DFT results

Compound & Space group & System & Method & Remark & Result \\
\hline
TiSiSb & - & (100) film, about 9 Å thick (on the ordered crystal's own axes), with V for the outermost Ti & hybrid DFT (HSE06) & - & net magnetic moment μ 0.28 Bohr magnetons per atom \\
rhombohedral TaLaBa2O6 & R-3 & selenium replacing oxygen, 1 in every 18 substituted & optB86b-vdW & doubtful: it includes the strain energy of another functional's geometry & substitution energy 3.82 eV \\
rhombohedral ZrHf2S3Se3 & R3 & molybdenum replacing zirconium, 1 in every 4 substituted & PBEsol+DMFT & - & largest long-lived d-shell local moment in the paramagnetic state 1.760 μB; maximum instantaneous local moment of a d shell 2.324 μB \\
tetragonal HgRb2O2 & I4/mmm & - & TASK & - & computed max. energy gap near E_F 3.656 eV; computed ε(lowest unoccupied) − ε(highest occupied) 3.656 eV \\